Simulation summary

Within PBEsol ΔSCF on r2SCAN+rVV10 geometries, a surface Zr atom (bonded to 6 O, and to Cl of the adsorbate; 0.8 Å below the adsorbate-free surface's top heavy atom; one of 3 alike) beside the adsorbed product of the step SiCl3* → SiCl2* + Cl* (earlier: Si2Cl6 dissociates at its bond to SiCl3; SiCl3 = trichlorosilyl) on pristine (-111) facet of m-ZrO2 (coverage 0.75 per nm²) (remark: its lab check passed, but had no case like this; the product may have lower forms; less sure for a transition metal in a compound) is found to have an E_B(Zr 3d5/2) − E_B(substrate Zr 3d5/2) of -0.12 eV.

Within HSE06 ΔSCF on r2SCAN+rVV10 geometries, a Zr atom (in Cl3Zr; bonded to 3 Cl, and to 2 O of the surface) of reacted ZrCl4 (split into Cl3HOZr (with OH from the slab, on O) and Cl (on Ge)) on Ge(100)-(2×1) with every dimer capped by one OH and one H, the OH groups aligned on one side of the row (coverage 0.78 per nm²) (remark: not checked against measurements; other products may be lower; less sure, as electrons probably drifted into a level that the hole pulls down; less sure for a transition metal in a compound) is found to have a Zr 3d5/2 CLS relative to Zr coordinated to 4 Cl in an isolated ZrCl4 molecule of -2.46 eV.

A Zr atom (in C12H33N4Zr; bonded to 4 N, and to O of the surface) of reacted Zr(NEtMe)4 (turned into C12H33N4Zr (with H from the slab, on O)) on OH-terminated amorphous Al2O3 (7.2 OH nm⁻²) (coverage 0.45 per nm²) was studied in HSE06 ΔSCF on r2SCAN+rVV10 geometries (remark: not checked against measurements; one small patch, and a learned potential made the glass; the surface is metastable, as it has a lower form; other products may be lower; less sure for a transition metal in a compound), where its core-level Zr 3d5/2 binding-energy shift (relative to Zr bonded to 4 N in gaseous Zr(NEtMe)4) equals 0.62 eV.

Within HSE06 ΔSCF on r2SCAN+rVV10 geometries, a Zr atom (in C6H18N3Zr; bonded to 3 N, and to F of the surface) of reacted Zr(NMe2)4 (split into C6H18FN3Zr (with F from the slab, with no bond to the surface) and C2H6N (on Si)) on β-Si3N4(0001) with 6.0 F and 6.0 NH per nm² (coverage 0.67 per nm²) (remark: not checked against measurements; other products may be lower; less sure for a transition metal in a compound) is found to have a core-level Zr 3d5/2 binding-energy shift relative to Zr bonded to 4 N in gaseous Zr(NMe2)4 of 0.83 eV.

A Zr atom (in C6H18N3Zr; bonded to 3 N, and to F and O of the surface) of reacted Zr(NMe2)4 (split into C6H18FN3Zr (with F from the slab, on O and Si) and C2H6N (on Si)) on low-cristobalite SiO2(101) with surface fluorine at an areal density of 4.9 nm⁻² (coverage 0.61 per nm²) was studied in HSE06 ΔSCF on r2SCAN+rVV10 geometries (remark: not checked against measurements; other products may be lower; less sure for a transition metal in a compound), where its core-level Zr 3d5/2 binding-energy shift relative to Zr bonded to 4 N in gaseous Zr(NMe2)4 equals 2.33 eV.